Simulation summary

Q: What does HSE06 on r2SCAN+rVV10 geometries give for ferroelectric Pca21-phase Hf₀.₂₅Zr₀.₇₅O₂ with uncompensated V_O (1.56% of O sites) (fully relaxed at zero stress, one Zr₂₄Hf₈O₆₃ special quasirandom structure, uniform switching path that exchanges the polar and spacer layers) (remark: not checked against measurements)?
A: The polarization switching barrier is 48.5 meV per formula unit.

Q: What does HSE06 on r2SCAN+rVV10 geometries give for the polar Pca2₁ phase of ZrO₂ with 6.25 cat.% C (zero stress, one Zr₃₀C₂O₆₄ SQS supercell, coherent switching, oxygen moving across the cation planes, Pbcm pathway) (remark: not checked against measurements)?
A: The polarization switching barrier is 221.3 meV per formula unit.

Task: estimate the HSE06 on r2SCAN+rVV10 geometries result for wurtzite-phase AlN in which 4.17% vacancies on the cation sublattice are compensated by 4.17% vacancies on the nitrogen sublattice (unstressed, Al₄₆N₄₆ simulation cell, collective (uniform) polarization switching through a layered hexagonal intermediate structure) (remark: not checked against measurements).
Answer: polarization switching barrier 142.3 meV per formula unit

Task: estimate the DFT (r2SCAN) result for the polar Pca2₁ phase of HfO₂ with 9.38 cat.% Ti (zero pressure, single Hf₂₉Ti₃O₆₄ SQS realization, lowest switching path found with all atoms free to move independently, 32 f.u.) (remark: not checked against measurements; the saddle is unconfirmed).
Answer: polarization switching barrier 29.9 meV per formula unit

Task: estimate the r2SCAN+rVV10 result for polar orthorhombic (Pca21) HfO2 with Sr on 3.12% of the cation sites and compensating vacancies on 1.56% of the O sites ((111) film at -2% biaxial strain, one quasi-random Hf31SrO63 cell, lowest unconstrained path found for polarization reversal in 32 formula units) (remark: not checked against measurements).
Answer: polarization switching barrier 29.3 meV per formula unit

Q: What does DFT (r2SCAN) give for wurtzite Al₀.₆₇Sc₀.₃₃N with 8.33% Ga on the cation sublattice (Al₂₈Sc₁₆Ga₄N₄₈ SQS (one configuration), (0001) film strained biaxially by +1%, homogeneous +P to -P or reverse switching through the layered hexagonal structure) (remark: not checked against measurements)?
A: The polarization switching barrier is 195.0 meV per formula unit and the energy of the switched state relative to the initial state, with the dopant sites unchanged is 2.3 meV per formula unit.

Task: estimate the DFT (r2SCAN) result for Pca2₁ HfO₂ with La on 6.25% and W on 3.12% of the cation sites (zero stress, one Hf₂₉La₂WO₆₄ SQS supercell, coherent switching, oxygen moving across the cation planes, Pbcm pathway) (remark: not checked against measurements).
Answer: polarization switching barrier 166.0 meV per formula unit, energy of the switched state relative to the initial state, with the dopant sites unchanged 3.4 meV per formula unit and spontaneous polarization Ps (half the switched charge along c) 69.8 μC cm⁻²

Q: What does DFT (PBEsol) give for wurtzite Al₀.₇₅Sc₀.₂₅N with 8.33% B on the cation sublattice ((0001) film, εxx = εyy = -2%, single SQS cell (Al₃₂Sc₁₂B₄N₄₈), lowest unconstrained switching pathway found, 48 f.u. switched) (remark: not checked against measurements)?
A: The polarization switching barrier is 48.8 meV per formula unit.

Task: estimate the DFT (r2SCAN) result for Zn and Hf co-doped wurtzite GaN (25% and 25% of cation sites, respectively) (zero external stress, single Ga₂₄Zn₁₂Hf₁₂N₄₈ SQS cell, concerted ferroelectric switching via layered hexagonal geometry) (remark: not checked against measurements).
Answer: polarization switching barrier 201.1 meV per formula unit, energy of the switched state relative to the initial state, with the dopant sites unchanged -3.9 meV per formula unit and spontaneous polarization Ps (half the switched charge along c) 116.0 μC cm⁻²

Task: estimate the DFT (r2SCAN) result for Al-substituted polar orthorhombic HfO₂ with Al on 6.25% of cation sites and 1.56% of the O sites vacant to compensate it ((111) film, εxx = εyy = 0%, single SQS cell (Hf₃₀Al₂O₆₃), lowest unconstrained switching pathway found, 32 f.u. switched) (remark: not checked against measurements).
Answer: polarization switching barrier 40.8 meV per formula unit

Q: What does HSE06 on r2SCAN+rVV10 geometries give for Mg-substituted polar orthorhombic Hf₀.₅Zr₀.₅O₂ with Mg on 3.12% of cation sites and 1.56% of the O sites vacant to compensate it ((111) film, -3% biaxial strain, Zr₁₆Hf₁₅MgO₆₃ SQS cell, homogeneous polarization switching with polar and spacer layers interchanged) (remark: not checked against measurements)?
A: The polarization switching barrier is 28.4 meV per formula unit.

Task: estimate the HSE06 on r2SCAN+rVV10 geometries result for polar orthorhombic (Pca21) HfO2 with Ca on 3.12% of the cation sites and compensating vacancies on 1.56% of the O sites (stress-free, one quasi-random Hf31CaO63 cell, uniform polarization reversal with oxygen crossing the cation planes, through Pbcm) (remark: not checked against measurements).
Answer: polarization switching barrier 195.1 meV per formula unit

Task: estimate the r2SCAN+rVV10 result for the polar Pca2₁ phase of Hf₀.₅Zr₀.₅O₂ with 6.25 cat.% Ge ((001) film, εxx = εyy = 0%, single SQS cell (Hf₁₅Zr₁₅Ge₂O₆₄), lowest unconstrained switching pathway found, 32 f.u. switched) (remark: not checked against measurements).
Answer: polarization switching barrier 19.5 meV per formula unit

Q: What does DFT (PBEsol) give for Pca2_1 Hf₀.₅Zr₀.₅O₂:(Gd,Ce) with 6.25% Gd and 3.12% Ce on the cation sublattice and 1.56% charge-compensating V_O on the O sublattice (zero stress, one Zr₁₅Hf₁₄Gd₂CeO₆₃ SQS supercell, coherent switching, oxygen moving across the cation planes, Pbcm pathway) (remark: not checked against measurements)?
A: The polarization switching barrier is 143.0 meV per formula unit, the energy of the switched state relative to the initial state, with the dopant sites unchanged is 17.6 meV per formula unit and the spontaneous polarization Ps (half the switched charge along c) is 67.9 μC cm⁻².

Q: What does DFT (r2SCAN) give for polar orthorhombic (Pca21) HfO2 with Ce on 6.25% of the cation sites ((111) film at -1% biaxial strain, one quasi-random Hf30Ce2O64 cell, uniform polarization reversal through the tetragonal structure) (remark: not checked against measurements)?
A: The polarization switching barrier is 73.1 meV per formula unit, the energy of the switched state relative to the initial state, with the dopant sites unchanged is 6.1 meV per formula unit and the spontaneous polarization Ps (half the switched charge along c) is 51.7 μC cm⁻².

Task: estimate the DFT (r2SCAN) result for polar orthorhombic (Pca21) HfO2 with Y on 12.5% of the cation sites and compensating vacancies on 3.12% of the O sites (stress-free, one quasi-random Hf28Y4O62 cell, uniform polarization reversal with the polar and spacer layers swapping roles) (remark: not checked against measurements).
Answer: polarization switching barrier 48.8 meV per formula unit, energy of the switched state relative to the initial state, with the dopant sites unchanged 39.8 meV per formula unit and spontaneous polarization Ps (half the switched charge along c) 41.2 μC cm⁻²

Task: estimate the DFT (PBEsol) result for Ca-substituted polar orthorhombic Hf₀.₅Zr₀.₅O₂ with Ca on 3.12% of cation sites and 1.56% of the O sites vacant to compensate it ((001) layer under equibiaxial strain of +3%, one Zr₁₆Hf₁₅CaO₆₃ special quasi-random cell, domain-wall-free switching through Pbcm with oxygen displaced across the cation layers) (remark: not checked against measurements).
Answer: polarization switching barrier 157.4 meV per formula unit, energy of the switched state relative to the initial state, with the dopant sites unchanged 0.7 meV per formula unit and spontaneous polarization Ps (half the switched charge along c) 71.0 μC cm⁻²

Q: What does DFT-LDA give for wurtzite AlN with 33.3% In on the cation sublattice ((0001) film, εxx = εyy = +2%, single SQS cell (Al₃₂In₁₆N₄₈), lowest unconstrained switching pathway found, 48 f.u. switched) (remark: not checked against measurements)?
A: The polarization switching barrier is 87.9 meV per formula unit.

Q: What does HSE06 on r2SCAN+rVV10 geometries give for Pca2₁ ZrO₂ with Y on 6.25% and Ta on 6.25% of the cation sites ((001) layer under equibiaxial strain of 0%, one Zr₂₈Y₂Ta₂O₆₄ special quasi-random cell, domain-wall-free switching through Pbcm with oxygen displaced across the cation layers) (remark: not checked against measurements)?
A: The polarization switching barrier is 163.4 meV per formula unit.

Task: estimate the DFT-LDA result for Zn and Si co-doped wurtzite GaN (16.7% and 16.7% of cation sites, respectively) (zero pressure, single Ga₃₂Zn₈Si₈N₄₈ SQS realization, lowest switching path found with all atoms free to move independently, 48 f.u.) (remark: not checked against measurements).
Answer: polarization switching barrier 113.7 meV per formula unit

Q: What does DFT (r2SCAN) give for the polar Pca2₁ phase of Hf₀.₅Zr₀.₅O₂ with 6.25 cat.% Ce ((111) layer under equibiaxial strain of 0%, one Hf₁₅Zr₁₅Ce₂O₆₄ special quasi-random cell, domain-wall-free switching through Pbcm with oxygen displaced across the cation layers) (remark: not checked against measurements)?
A: The polarization switching barrier is 161.4 meV per formula unit, the energy of the switched state relative to the initial state, with the dopant sites unchanged is 0.0 meV per formula unit and the spontaneous polarization Ps (half the switched charge along c) is 70.0 μC cm⁻².

Task: estimate the DFT (PBEsol) result for Mg and Ta co-doped wurtzite AlN (25% and 12.5% of cation sites, respectively) ((0001) film, εxx = εyy = +2%, single SQS cell (Al₃₀Mg₁₂Ta₆N₄₈), lowest unconstrained switching pathway found, 48 f.u. switched) (remark: not checked against measurements).
Answer: polarization switching barrier 50.7 meV per formula unit

Q: What does HSE06 on r2SCAN+rVV10 geometries give for wurtzite GaN with 41.7% Sc on the cation sublattice (Ga₂₈Sc₂₀N₄₈ SQS (one configuration), (0001) film strained biaxially by +3%, homogeneous +P to -P or reverse switching through the layered hexagonal structure) (remark: not checked against measurements)?
A: The polarization switching barrier is 127.6 meV per formula unit.

Task: estimate the DFT (PBEsol) result for polar orthorhombic (Pca21) ZrO2 with Ga on 6.25% of the cation sites and Nb on 6.25% of the cation sites (stress-free, one quasi-random Zr28Ga2Nb2O64 cell, uniform polarization reversal with the polar and spacer layers swapping roles) (remark: not checked against measurements; another path to the same state is lower).
Answer: polarization switching barrier 72.6 meV per formula unit